Relaxed structures from a DFT study of the reaction C4H9S* + H2 → BuSH + H* at a full inhibitor layer of butanethiol (bound by BuSH → C4H9S* + ½ H2; 6.1 per nm²) on bare Co(0001)

They can include metastable forms and reference structures, such as a clean host or a free molecule. Learned potentials proposed many of the starting structures, and made any amorphous part.

A slab (C36Co112H83S9, net moment 201 μB), relaxed in r2SCAN+rVV10 with the first 56 atoms held:
240
Lattice="13.0347 0 0 -6.5174 11.2884 0 0 0 30" pbc="T T F"
Co 3.724 0.537 6
Co 10.242 0.537 6
Co -0.466 1.344 6
Co 6.052 1.344 6
Co 1.862 2.15 6
Co 8.38 2.15 6
Co 4.19 2.957 6
Co 10.707 2.957 6
Co 0 3.763 6
Co 6.517 3.763 6
Co 2.328 4.569 6
Co 8.845 4.569 6
Co -1.862 5.375 6
Co 4.655 5.375 6
Co 0.465 6.182 6
Co 6.983 6.182 6
Co -3.724 6.988 6
Co 2.793 6.988 6
Co -1.397 7.794 6
Co 5.121 7.794 6
Co 0.931 8.601 6
Co 7.448 8.601 6
Co -3.259 9.407 6
Co 3.259 9.407 6
Co -0.931 10.213 6
Co 5.586 10.213 6
Co -5.121 11.02 6
Co 1.397 11.02 6
Co 5.121 0.269 8.001
Co 11.638 0.269 8.001
Co 0.931 1.075 8.001
Co 7.448 1.075 8.001
Co 3.259 1.881 8.001
Co 9.776 1.881 8.001
Co -0.931 2.688 8.001
Co 5.586 2.688 8.001
Co 1.397 3.494 8.001
Co 7.914 3.494 8.001
Co 3.724 4.3 8.001
Co 10.242 4.3 8.001
Co -0.465 5.107 8.001
Co 6.052 5.107 8.001
Co 1.862 5.913 8.001
Co 8.38 5.913 8.001
Co -2.328 6.719 8.001
Co 4.19 6.719 8.001
Co 0 7.526 8.001
Co 6.517 7.526 8.001
Co -4.19 8.332 8.001
Co 2.328 8.332 8.001
Co -1.862 9.138 8.001
Co 4.655 9.138 8.001
Co 0.466 9.945 8.001
Co 6.983 9.945 8.001
Co -3.724 10.751 8.001
Co 2.793 10.751 8.001
Co 6.055 1.358 10.042
Co 10.729 2.953 10.049
Co 6.539 3.774 10.04
Co 8.84 4.592 10.049
Co 5.124 7.804 10.035
Co 3.739 0.545 10.057
Co 10.247 0.533 10.067
Co -0.461 1.344 10.096
Co 1.864 2.152 10.051
Co 8.405 2.174 10.064
Co 4.197 2.992 10.086
Co 0.004 3.775 10.056
Co 2.354 4.571 10.097
Co -1.866 5.388 10.071
Co 4.651 5.369 10.089
Co 0.471 6.188 10.056
Co 6.983 6.202 10.073
Co -3.726 7.004 10.053
Co 2.788 7.001 10.06
Co -1.404 7.807 10.068
Co 0.921 8.602 10.07
Co 7.445 8.614 10.064
Co -3.26 9.406 10.062
Co 3.256 9.412 10.084
Co -0.922 10.227 10.062
Co 5.598 10.207 10.067
Co -5.117 11.032 10.066
Co 1.414 11.019 10.06
Co 7.461 1.091 11.922
Co 10.217 4.289 11.943
Co 5.163 0.287 12.001
Co 11.61 0.268 12.032
Co 0.984 1.08 12.028
Co 3.271 1.883 11.957
Co 9.828 1.886 12.034
Co -0.933 2.701 12.035
Co 5.625 2.709 11.987
Co 1.391 3.478 11.995
Co 7.942 3.506 12.032
Co -0.454 5.098 11.999
Co 6.076 5.083 11.969
Co 1.816 5.905 12.002
Co 8.402 5.945 12.022
Co -2.375 6.73 12.012
Co 4.196 6.756 11.972
Co -0.07 7.499 12.03
Co 6.5 7.543 12.014
Co 2.287 8.311 12.011
Co -4.24 8.358 12.019
Co 4.627 9.123 12.005
Co -1.827 9.184 12.013
Co 0.483 9.917 12.026
Co 7.012 10.002 12.028
Co -3.71 10.763 11.991
Co 2.782 10.765 12.052
Co 3.735 4.357 12.271
H -1.045 11.066 13.577
H 5.09 0.493 13.695
S 0.435 2.431 13.782
S 3.131 6.11 13.779
S -1.094 6.334 13.785
S 7.081 6.299 13.797
S -3.216 9.25 13.82
S 5.653 9.899 13.82
S 8.823 2.602 13.888
S 4.473 2.869 13.861
S 1.773 9.88 13.861
H 3.143 0.229 14.763
H 10.81 3.614 14.862
H -4.825 10.541 15.044
H 7.631 0.539 15.123
H 12.15 0.673 15.088
H 2.146 3.501 15.089
H 6.429 3.463 15.11
C 9.75 3.624 15.129
H 0.633 4.435 15.082
H 9.38 4.651 15.052
H -0.802 8.351 15.056
C -3.731 10.529 15.068
H 4.032 11.191 15.053
C 1.062 3.437 15.207
H 8.829 7.101 15.231
C -0.48 7.322 15.228
H 0.612 7.28 15.202
H 3.198 8.044 15.181
H -0.11 10.538 15.235
C 5.101 11.013 15.195
C 5.362 3.543 15.333
C 3.617 7.041 15.307
H 4.706 7.114 15.258
C 7.742 7.096 15.333
H 7.387 8.131 15.304
C 0.959 10.755 15.284
H 5.104 4.6 15.403
H -2.159 6.785 16.442
C -3.186 10.115 16.425
H -2.09 10.159 16.405
H 5.279 1.716 16.459
H 1.059 1.758 16.536
H 9.904 2.001 16.52
H -0.434 2.678 16.54
C 0.658 2.778 16.511
C 9.494 3.018 16.499
H 2.037 6.253 16.531
C -1.065 6.744 16.504
H 6.484 10.056 16.526
C 5.42 10.322 16.512
H 3.871 2.744 16.648
C 4.965 2.763 16.57
H 8.411 2.906 16.637
H 3.523 5.341 16.625
H 7.652 5.348 16.586
H -0.808 5.681 16.569
H 6.197 6.319 16.616
C 3.126 6.361 16.57
C 7.29 6.382 16.591
H -3.444 9.065 16.611
H 4.874 9.373 16.567
C 1.528 10.284 16.605
H 2.615 10.409 16.611
H 1.341 9.21 16.712
H 3.12 0.721 17.433
H -1.889 3.93 17.543
H 9.661 4.844 17.627
H -4.804 10.973 17.553
C -3.708 10.969 17.577
H 10.561 0.145 17.743
H 7.674 0.807 17.706
H 12.17 0.824 17.682
C 1.136 3.544 17.741
H 2.223 3.664 17.693
C 10.063 3.825 17.66
H 0.725 4.56 17.721
H -0.871 8.521 17.705
H -0.178 10.962 17.722
C 5.106 11.167 17.742
H 6.643 3.336 17.793
C 3.521 7.129 17.83
C 7.783 7.103 17.843
H 8.876 7.182 17.801
H 4.608 7.273 17.839
H 0.501 7.437 17.802
C -0.594 7.462 17.764
H 3.086 8.134 17.794
H 7.405 8.133 17.834
C 0.915 11.029 17.788
C 5.549 3.346 17.852
H 5.268 4.403 17.927
C -3.228 10.464 18.931
C 0.754 2.86 19.047
C 9.753 3.189 19.009
H -2.253 6.885 19.041
C -1.161 6.85 19.038
H -2.136 10.462 18.988
C 5.456 10.453 19.041
H 5.401 1.551 19.06
H 1.161 1.845 19.092
H 10.192 2.19 19.081
C 5.093 2.599 19.097
H -0.868 5.8 19.135
H 2.004 6.295 19.144
C 3.088 6.427 19.112
C 7.371 6.413 19.136
H -3.566 9.439 19.106
H 4.914 9.507 19.129
H 6.525 10.225 19.088
C 1.382 10.49 19.134
H 4.002 2.615 19.187
H -0.332 2.783 19.151
H 8.674 3.079 19.154
H 3.54 5.434 19.19
H 7.756 5.391 19.175
H 6.283 6.358 19.225
H 1.11 9.437 19.247
H 2.469 10.56 19.232
H -3.6 11.086 19.749
H 10.14 3.787 19.837
H 1.133 3.411 19.911
H -0.81 7.38 19.927
H 5.209 11.063 19.914
H 5.51 3.039 20.005
H 7.748 6.947 20.011
H 3.38 6.998 19.996
H 0.937 11.042 19.964

A slab (C36Co112H83S9, net moment 200.5 μB), relaxed in r2SCAN+rVV10 with the first 56 atoms held:
240
Lattice="13.0347 0 0 -6.5174 11.2884 0 0 0 30" pbc="T T F"
Co 3.724 0.537 6
Co 10.242 0.537 6
Co -0.466 1.344 6
Co 6.052 1.344 6
Co 1.862 2.15 6
Co 8.38 2.15 6
Co 4.19 2.957 6
Co 10.707 2.957 6
Co 0 3.763 6
Co 6.517 3.763 6
Co 2.328 4.569 6
Co 8.845 4.569 6
Co -1.862 5.375 6
Co 4.655 5.375 6
Co 0.465 6.182 6
Co 6.983 6.182 6
Co -3.724 6.988 6
Co 2.793 6.988 6
Co -1.397 7.794 6
Co 5.121 7.794 6
Co 0.931 8.601 6
Co 7.448 8.601 6
Co -3.259 9.407 6
Co 3.259 9.407 6
Co -0.931 10.213 6
Co 5.586 10.213 6
Co -5.121 11.02 6
Co 1.397 11.02 6
Co 5.121 0.269 8.001
Co 11.638 0.269 8.001
Co 0.931 1.075 8.001
Co 7.448 1.075 8.001
Co 3.259 1.881 8.001
Co 9.776 1.881 8.001
Co -0.931 2.688 8.001
Co 5.586 2.688 8.001
Co 1.397 3.494 8.001
Co 7.914 3.494 8.001
Co 3.724 4.3 8.001
Co 10.242 4.3 8.001
Co -0.465 5.107 8.001
Co 6.052 5.107 8.001
Co 1.862 5.913 8.001
Co 8.38 5.913 8.001
Co -2.328 6.719 8.001
Co 4.19 6.719 8.001
Co 0 7.526 8.001
Co 6.517 7.526 8.001
Co -4.19 8.332 8.001
Co 2.328 8.332 8.001
Co -1.862 9.138 8.001
Co 4.655 9.138 8.001
Co 0.466 9.945 8.001
Co 6.983 9.945 8.001
Co -3.724 10.751 8.001
Co 2.793 10.751 8.001
Co 6.533 3.766 10.046
Co 5.125 7.798 10.042
Co 3.734 0.545 10.085
Co 10.251 0.531 10.065
Co -0.46 1.338 10.092
Co 6.063 1.348 10.05
Co 1.872 2.149 10.06
Co 8.405 2.157 10.06
Co 4.19 2.977 10.059
Co 10.724 2.961 10.067
Co -0.001 3.77 10.059
Co 2.326 4.573 10.075
Co 8.853 4.584 10.053
Co -1.864 5.388 10.071
Co 4.662 5.381 10.059
Co 0.47 6.192 10.059
Co 6.984 6.196 10.071
Co -3.72 7.003 10.052
Co 2.787 6.995 10.063
Co -1.399 7.813 10.075
Co 0.92 8.606 10.068
Co 7.45 8.605 10.071
Co -3.252 9.404 10.072
Co 3.263 9.409 10.071
Co -0.92 10.235 10.068
Co 5.604 10.202 10.071
Co -5.112 11.023 10.065
Co 1.411 11.016 10.069
Co 7.465 1.084 11.944
Co 11.63 0.239 12.034
Co 5.156 0.296 12.038
Co 0.995 1.068 12.023
Co 3.272 1.922 12.017
Co 9.841 1.853 12.022
Co -0.922 2.694 12.03
Co 5.574 2.692 11.981
Co 1.375 3.473 12.006
Co 7.907 3.512 11.985
Co 3.731 4.319 12.013
Co 10.211 4.296 12.009
Co -0.444 5.106 11.992
Co 6.054 5.071 11.975
Co 1.847 5.916 12.023
Co 8.408 5.951 12.012
Co -2.361 6.737 12.009
Co 4.169 6.714 11.999
Co -0.052 7.507 12.04
Co 6.497 7.53 12.02
Co -4.223 8.348 12.027
Co 2.299 8.309 11.977
Co 4.629 9.088 12.004
Co -1.797 9.218 12.032
Co 0.492 9.917 12.046
Co 7.021 9.985 12.031
Co 2.801 10.748 12.046
Co -3.711 10.755 12.012
H 7.024 1.013 13.56
H 7.763 1.35 13.58
S 4.571 1.675 13.83
S 0.44 2.335 13.79
S 9.389 3.178 13.769
S 3.184 5.707 13.795
S 7.055 6.248 13.769
S -1.047 6.338 13.769
S -3.203 9.256 13.812
S 1.853 9.751 13.84
S 5.667 9.831 13.82
H 2.94 0.101 14.938
H 6.446 2.734 14.96
H 5.011 3.769 14.959
H 12.114 0.592 15.112
C 5.365 2.749 15.129
H 2.276 3.225 15.074
H 4.779 6.902 15.14
H 3.218 7.744 15.073
H 4.012 11.072 15.055
C 1.193 3.234 15.224
H -1.768 3.723 15.156
H 0.843 4.268 15.153
C 3.696 6.773 15.226
H 0.686 7.14 15.225
H 8.796 7.062 15.203
H -0.694 8.263 15.156
H -4.892 10.223 15.191
C -3.807 10.349 15.181
H 0.049 10.617 15.212
C 5.085 10.919 15.202
H 8.013 0.353 15.292
C 10.188 3.776 15.316
C 7.715 6.978 15.335
C -0.403 7.216 15.268
C 1.137 10.609 15.331
H 9.905 4.827 15.406
H 7.291 7.985 15.393
H 10.109 1.935 16.42
H -2.068 10.068 16.405
H 1.149 1.532 16.53
C 4.988 2.214 16.498
C 0.781 2.566 16.522
H 8.635 2.883 16.496
C 9.729 2.959 16.51
H 7.786 5.143 16.459
H -0.749 5.52 16.543
H 2.202 5.951 16.532
C 3.287 6.112 16.529
C 7.338 6.141 16.54
C -0.988 6.59 16.523
H -2.082 6.657 16.48
H 4.891 9.248 16.539
C -3.151 9.91 16.48
H 6.475 9.988 16.546
C 5.404 10.217 16.513
H 5.27 1.156 16.563
H 3.898 2.245 16.604
H -0.313 2.5 16.562
H 3.736 5.114 16.586
H 6.254 5.982 16.554
H -3.294 8.831 16.615
C 1.577 9.959 16.623
H 1.239 8.921 16.654
H 2.67 9.927 16.658
H 6.724 2.951 17.531
H 3.033 0.429 17.604
C 5.635 2.98 17.645
H 5.359 4.038 17.582
H 12.059 0.711 17.709
H 2.375 3.418 17.696
H 4.759 7.121 17.735
H 3.191 7.898 17.73
H -4.782 10.549 17.727
C -3.691 10.647 17.702
C 5.034 11.031 17.748
H 3.962 11.251 17.731
H 7.885 0.476 17.774
C 1.287 3.305 17.757
C 10.176 3.578 17.831
H -1.766 3.653 17.846
H 0.885 4.325 17.755
C 7.774 6.808 17.843
C 3.682 6.919 17.763
H 8.862 6.939 17.83
C -0.491 7.248 17.806
H 0.603 7.193 17.838
H -0.744 8.314 17.784
H -0.053 10.741 17.784
C 1.042 10.718 17.835
H 9.809 4.609 17.881
H 7.349 7.819 17.886
C 5.245 2.424 19.008
C -3.102 10.122 19.004
H -2.012 10.221 19.012
C 5.395 10.316 19.044
H 5.564 1.384 19.113
H 1.315 1.589 19.085
H 10.106 1.788 19.06
H 4.159 2.449 19.147
C 0.915 2.607 19.059
H 8.606 2.711 19.057
C 9.697 2.8 19.05
H 7.78 5.013 19.065
H 3.813 5.233 19.127
H -0.783 5.558 19.138
H 6.276 5.926 19.141
H 2.247 6.041 19.139
C 7.363 6.023 19.082
C 3.325 6.21 19.064
C -1.066 6.611 19.064
H -2.159 6.657 19.065
H -3.335 9.063 19.139
H 4.902 9.341 19.106
H 6.472 10.142 19.11
H -0.17 2.534 19.174
C 1.483 10.118 19.163
H 1.143 9.084 19.26
H 2.572 10.115 19.25
H 5.697 2.998 19.82
H 1.307 3.144 19.925
H 3.631 6.794 19.935
H -3.488 10.665 19.87
H 5.1 10.898 19.92
H 9.995 3.292 19.979
H 7.706 6.512 19.996
H -0.712 7.118 19.964
H 1.085 10.682 20.009

A slab (C32Co112H73S8, net moment 200.7 μB), relaxed in r2SCAN+rVV10 with the first 56 atoms held:
225
Lattice="13.0347 0 0 -6.5174 11.2884 0 0 0 30" pbc="T T F"
Co 3.724 0.537 6
Co 10.242 0.537 6
Co -0.466 1.344 6
Co 6.052 1.344 6
Co 1.862 2.15 6
Co 8.38 2.15 6
Co 4.19 2.957 6
Co 10.707 2.957 6
Co 0 3.763 6
Co 6.517 3.763 6
Co 2.328 4.569 6
Co 8.845 4.569 6
Co -1.862 5.375 6
Co 4.655 5.375 6
Co 0.465 6.182 6
Co 6.983 6.182 6
Co -3.724 6.988 6
Co 2.793 6.988 6
Co -1.397 7.794 6
Co 5.121 7.794 6
Co 0.931 8.601 6
Co 7.448 8.601 6
Co -3.259 9.407 6
Co 3.259 9.407 6
Co -0.931 10.213 6
Co 5.586 10.213 6
Co -5.121 11.02 6
Co 1.397 11.02 6
Co 5.121 0.269 8.001
Co 11.638 0.269 8.001
Co 0.931 1.075 8.001
Co 7.448 1.075 8.001
Co 3.259 1.881 8.001
Co 9.776 1.881 8.001
Co -0.931 2.688 8.001
Co 5.586 2.688 8.001
Co 1.397 3.494 8.001
Co 7.914 3.494 8.001
Co 3.724 4.3 8.001
Co 10.242 4.3 8.001
Co -0.465 5.107 8.001
Co 6.052 5.107 8.001
Co 1.862 5.913 8.001
Co 8.38 5.913 8.001
Co -2.328 6.719 8.001
Co 4.19 6.719 8.001
Co 0 7.526 8.001
Co 6.517 7.526 8.001
Co -4.19 8.332 8.001
Co 2.328 8.332 8.001
Co -1.862 9.138 8.001
Co 4.655 9.138 8.001
Co 0.466 9.945 8.001
Co 6.983 9.945 8.001
Co -3.724 10.751 8.001
Co 2.793 10.751 8.001
Co 1.888 2.15 10.045
Co 0.003 3.776 10.039
Co 6.532 3.77 10.048
Co 8.845 4.589 10.038
Co 3.739 0.55 10.095
Co 10.255 0.534 10.077
Co -0.458 1.334 10.05
Co 6.066 1.352 10.056
Co 8.417 2.164 10.077
Co 10.717 2.947 10.057
Co 4.198 2.971 10.077
Co 2.337 4.58 10.072
Co -1.859 5.391 10.075
Co 4.665 5.384 10.067
Co 0.468 6.188 10.068
Co 6.987 6.198 10.076
Co -3.721 7.003 10.054
Co 2.785 7 10.073
Co -1.401 7.812 10.072
Co 5.117 7.8 10.053
Co 0.918 8.6 10.065
Co 7.446 8.607 10.067
Co -3.256 9.405 10.07
Co 3.26 9.413 10.074
Co -0.926 10.235 10.066
Co 5.597 10.207 10.081
Co -5.107 11.015 10.054
Co 1.414 11.019 10.06
Co 0.968 1.097 11.948
Co 7.48 1.08 11.937
Co 1.39 3.478 11.946
Co 10.23 4.305 11.932
Co 5.175 0.293 12.038
Co -0.891 2.685 11.966
Co 5.604 2.683 11.999
Co 7.937 3.508 12.012
Co 3.749 4.316 12.021
Co -0.435 5.061 12.027
Co 6.065 5.066 11.982
Co 1.844 5.921 12.027
Co 8.409 5.934 12.014
Co -2.361 6.738 12.011
Co 4.152 6.709 12.019
Co -0.059 7.502 12.039
Co 6.491 7.538 12.018
Co -4.229 8.347 12.023
Co 2.284 8.325 11.992
Co 4.623 9.105 12.008
Co -1.809 9.219 12.022
Co 0.488 9.928 12.019
Co 7.018 9.995 12.026
Co -3.722 10.773 12.013
Co 2.793 10.764 12.035
Co 11.655 0.271 12.063
Co 3.246 1.911 12.068
Co 9.834 1.892 12.115
H 11.285 1.639 13.023
S 4.651 1.704 13.798
S 3.099 5.602 13.824
S -1.059 6.307 13.766
S 7.06 6.259 13.761
S -3.223 9.285 13.804
S 1.814 9.843 13.836
S 5.668 9.918 13.809
S 8.637 2.563 13.899
H 10.728 3.387 14.824
H 2.907 0.124 14.928
H 4.95 3.8 14.946
H 10.735 0.138 15.026
H 7.444 0.469 14.985
H 9.406 4.547 15.047
H 3.148 7.703 15.003
C 9.68 3.49 15.119
H 4.702 6.857 15.124
H -0.763 8.257 15.116
H -4.946 10.258 15.135
H -0.189 10.381 15.089
H 12.447 0.6 15.181
H 6.335 2.712 15.166
C 5.244 2.778 15.194
C 3.618 6.735 15.199
H 8.79 7.046 15.221
C -0.401 7.232 15.229
H 0.689 7.224 15.153
C -3.86 10.376 15.161
C 0.856 10.686 15.188
C 5.227 11.05 15.213
C 7.705 6.996 15.331
H 7.308 8.015 15.361
H 9.674 1.852 16.5
C 4.672 2.307 16.516
H 3.586 2.461 16.523
C 9.411 2.917 16.499
H 7.674 5.172 16.474
H 2.108 5.962 16.521
C 3.19 6.136 16.528
C 7.279 6.192 16.542
H -2.006 6.538 16.461
C -0.911 6.59 16.504
H 4.59 9.453 16.491
C -3.259 9.93 16.483
H -2.178 10.116 16.466
C 1.445 10.328 16.536
C 5.327 10.262 16.507
H 4.835 1.228 16.619
H 3.65 5.149 16.645
H -0.558 5.553 16.557
H 6.189 6.091 16.557
H -3.38 8.846 16.596
H 6.309 9.776 16.559
H 2.506 10.603 16.552
H 8.334 2.962 16.699
H 1.406 9.242 16.674
H -1.8 3.58 17.436
H 2.772 0.426 17.591
H 7.304 0.814 17.554
C 10.155 3.632 17.621
H 5.173 4.103 17.605
H 9.895 4.696 17.602
H 3.054 7.988 17.617
H 10.648 0.286 17.713
H 12.357 0.666 17.739
H 6.391 2.858 17.685
C 5.308 3.021 17.706
C 3.559 7.02 17.716
H 4.633 7.239 17.689
H -0.839 8.383 17.69
H -4.967 10.465 17.672
C -3.884 10.633 17.683
H -0.341 10.766 17.65
C 0.725 11.017 17.69
C 5.127 11.121 17.75
C 7.749 6.844 17.84
H 8.843 6.924 17.824
C -0.488 7.347 17.758
H 0.606 7.397 17.798
H 7.371 7.874 17.883
C 4.745 2.548 19.038
C 9.835 3.047 18.991
H 7.672 5.049 19.049
H -2.112 6.677 19.031
C -1.019 6.704 19.032
C -3.304 10.14 19.003
H -2.224 10.305 19.045
C 5.275 10.319 19.036
C 1.295 10.631 19.048
H 10.192 2.018 19.075
H 3.666 2.718 19.09
H -0.667 5.673 19.127
H 6.214 6.035 19.14
C 7.304 6.078 19.077
H 2.125 6.187 19.118
C 3.198 6.383 19.052
H -3.475 9.067 19.127
H 4.566 9.487 19.059
H 6.281 9.897 19.123
H 2.348 10.912 19.124
H 4.915 1.477 19.174
H 8.755 3.03 19.168
H 3.713 5.428 19.182
H 1.229 9.551 19.207
H 10.294 3.627 19.794
H 5.207 3.07 19.878
H 3.473 7.027 19.891
H -0.701 7.252 19.921
H -3.751 10.653 19.857
H 5.097 10.935 19.92
H 0.76 11.123 19.863
H 7.675 6.541 19.993

A slab (C32Co112H73S8, net moment 200.6 μB), relaxed in r2SCAN+rVV10 with the first 56 atoms held:
225
Lattice="13.0347 0 0 -6.5174 11.2884 0 0 0 30" pbc="T T F"
Co 3.724 0.538 6
Co 10.242 0.538 6
Co -0.466 1.344 6
Co 6.052 1.344 6
Co 1.862 2.15 6
Co 8.38 2.15 6
Co 4.19 2.956 6
Co 10.707 2.956 6
Co 0 3.763 6
Co 6.517 3.763 6
Co 2.328 4.569 6
Co 8.845 4.569 6
Co -1.862 5.375 6
Co 4.655 5.375 6
Co 0.466 6.182 6
Co 6.983 6.182 6
Co -3.724 6.988 6
Co 2.793 6.988 6
Co -1.397 7.794 6
Co 5.121 7.794 6
Co 0.931 8.601 6
Co 7.448 8.601 6
Co -3.259 9.407 6
Co 3.259 9.407 6
Co -0.931 10.213 6
Co 5.586 10.213 6
Co -5.121 11.02 6
Co 1.397 11.02 6
Co 5.121 0.269 8.001
Co 11.638 0.269 8.001
Co 0.931 1.075 8.001
Co 7.448 1.075 8.001
Co 3.259 1.881 8.001
Co 9.776 1.881 8.001
Co -0.931 2.688 8.001
Co 5.586 2.688 8.001
Co 1.397 3.494 8.001
Co 7.914 3.494 8.001
Co 3.724 4.3 8.001
Co 10.242 4.3 8.001
Co -0.466 5.107 8.001
Co 6.052 5.107 8.001
Co 1.862 5.913 8.001
Co 8.38 5.913 8.001
Co -2.328 6.719 8.001
Co 4.19 6.719 8.001
Co 0 7.526 8.001
Co 6.517 7.526 8.001
Co -4.19 8.332 8.001
Co 2.328 8.332 8.001
Co -1.862 9.138 8.001
Co 4.655 9.138 8.001
Co 0.466 9.945 8.001
Co 6.983 9.945 8.001
Co -3.724 10.751 8.001
Co 2.793 10.751 8.001
Co 6.533 3.769 10.046
Co 8.845 4.586 10.049
Co 10.256 0.534 10.065
Co 3.735 0.552 10.092
Co -0.462 1.333 10.059
Co 6.063 1.35 10.05
Co 1.885 2.152 10.058
Co 8.412 2.166 10.063
Co 4.193 2.971 10.074
Co 10.73 2.952 10.053
Co 0.006 3.779 10.051
Co 2.331 4.576 10.086
Co -1.861 5.387 10.083
Co 4.664 5.382 10.063
Co 0.466 6.189 10.065
Co 6.989 6.197 10.076
Co -3.723 7.002 10.057
Co 2.785 6.999 10.069
Co -1.407 7.811 10.074
Co 5.119 7.797 10.056
Co 0.915 8.601 10.057
Co 7.445 8.606 10.07
Co -3.259 9.406 10.069
Co 3.259 9.412 10.071
Co -0.929 10.235 10.063
Co 5.598 10.202 10.072
Co -5.114 11.021 10.063
Co 1.415 11.016 10.059
Co 7.472 1.082 11.928
Co 5.173 0.297 12.032
Co 11.629 0.261 12.03
Co 0.96 1.094 11.991
Co 9.849 1.884 12.034
Co -0.897 2.672 11.989
Co 5.609 2.686 11.988
Co 1.392 3.481 12.001
Co 7.935 3.498 12.025
Co 3.746 4.318 12.022
Co 10.23 4.274 11.952
Co -0.443 5.086 12.025
Co 6.066 5.064 11.976
Co 1.846 5.928 12.025
Co 8.411 5.936 12.021
Co -2.364 6.734 12.016
Co 4.153 6.706 12.015
Co -0.054 7.51 12.026
Co 6.491 7.529 12.023
Co -4.232 8.349 12.026
Co 2.286 8.331 11.978
Co 4.617 9.099 12.008
Co -1.808 9.222 12.025
Co 0.483 9.924 12.023
Co 7.016 9.992 12.026
Co -3.728 10.778 12.007
Co 2.794 10.775 12.041
Co 3.265 1.909 12.07
H 0.475 2.4 13.02
S 4.684 1.714 13.803
S 3.083 5.592 13.831
S -1.051 6.349 13.773
S 7.065 6.255 13.774
S -3.225 9.295 13.8
S 1.791 9.9 13.841
S 5.674 9.897 13.804
S 8.873 2.637 13.872
H 2.877 0.159 14.875
H 10.774 0.228 14.941
H 10.877 3.577 14.888
H 5.067 3.833 14.896
H 7.527 0.595 14.962
H 9.496 4.681 15.025
H 3.153 7.728 14.956
H 12.499 0.64 15.084
H 6.409 2.7 15.148
C 9.811 3.639 15.122
H 4.7 6.874 15.092
H 0.698 7.295 15.14
H -0.752 8.328 15.088
H -4.951 10.273 15.123
C -3.867 10.411 15.136
H -0.168 10.56 15.095
C 5.253 11.115 15.145
C 5.321 2.806 15.169
C 3.616 6.762 15.173
H 8.794 7.081 15.219
C -0.392 7.305 15.217
C 0.89 10.82 15.181
C 7.708 7.033 15.327
H 7.312 8.053 15.33
H -2.168 10.199 16.427
H 9.769 2.001 16.499
C 4.724 2.389 16.498
H 3.641 2.569 16.483
C 9.487 3.06 16.489
H 7.679 5.239 16.515
H 2.107 6.03 16.519
C 3.19 6.202 16.519
H -1.994 6.634 16.467
C -0.899 6.684 16.504
H 4.554 9.59 16.478
H 6.283 9.837 16.529
C -3.247 10.003 16.46
C 5.325 10.367 16.467
C 1.469 10.455 16.532
H 2.535 10.706 16.547
H 4.86 1.31 16.633
H 8.4 3.08 16.633
H -0.548 5.648 16.57
H 6.19 6.158 16.569
C 7.281 6.259 16.556
H -3.358 8.92 16.595
H 3.648 5.217 16.663
H 1.405 9.37 16.672
H 2.787 0.514 17.546
H 7.366 0.957 17.545
H -1.787 3.769 17.503
H 10.722 0.482 17.647
C 10.162 3.784 17.647
H 5.227 4.202 17.557
H 9.869 4.839 17.633
H 4.633 7.344 17.647
H 3.049 8.077 17.568
H -0.309 10.934 17.641
H 12.448 0.77 17.657
H 6.437 2.952 17.671
C 5.355 3.122 17.678
C 3.562 7.115 17.684
C -0.471 7.456 17.747
H -0.825 8.491 17.673
H -4.947 10.548 17.656
C -3.865 10.722 17.654
C 0.763 11.162 17.682
C 5.175 11.265 17.688
C 7.744 6.946 17.838
H 8.837 7.031 17.826
H 0.622 7.509 17.783
H 7.362 7.975 17.853
C 4.775 2.675 19.013
C 9.81 3.166 18.995
C 3.211 6.501 19.033
H -2.091 6.788 19.028
C -0.997 6.82 19.028
H 4.53 9.696 19.038
C -3.27 10.25 18.975
H -2.189 10.417 19.002
C 5.287 10.483 18.991
C 1.32 10.765 19.042
H 10.192 2.146 19.072
H 3.697 2.855 19.051
H 8.726 3.118 19.134
H 7.676 5.186 19.101
H -0.641 5.792 19.127
H 6.206 6.158 19.148
C 7.296 6.21 19.093
H 2.14 6.288 19.101
H -3.437 9.178 19.116
H 6.265 10.003 19.078
H 2.379 11.022 19.121
H 4.936 1.605 19.167
H 3.741 5.557 19.183
H 1.23 9.686 19.201
H 5.233 3.207 19.85
H 10.228 3.743 19.823
H -3.708 10.774 19.826
H 3.471 7.166 19.86
H -0.682 7.373 19.915
H 5.154 11.127 19.863
H 0.794 11.268 19.856
H 7.652 6.706 19.999
